Formula	Case	Functional	Remark	Thermochemical threshold at 0 K [eV]
gas-phase dissociative electron attachment e⁻ + nHexNH2 → NH2CH2CH2CH2CH2 + C2H5⁻	parent molecule: hexylamine	B2GP-PLYP-D3(BJ)//ωB97X-D3(BJ)	not checked against measurements	3.97
the gas-phase ion-pair formation e⁻ + Rh(acac) → Rh⁺ + acac⁻ + e⁻	acac: acetylacetonato	PBE0-D3(BJ)//ωB97X-D3(BJ)	not checked against measurements; a ground state's spin is unsure; an atom's spin-orbit lowering may be too small	8.06